Simulation summary

Compound & System & measured & Theory & Remark & Result \\
\hline
D024 Pd$_{3}$Ti & - & a = 5.489, c = 8.964 Å (DO24) & revPBE & - & lattice constant a 5.584 Å; lattice constant c 9.119 Å \\
dolomite (C$_{2}$CaMgO$_{6}$) & on the r2SCAN structure & bulk modulus 94.9 GPa (dolomite, single crystal, 298 K, adiabatic) & RPA & Reuss's bound; only a stand-in for this quantity & bulk modulus 96 GPa \\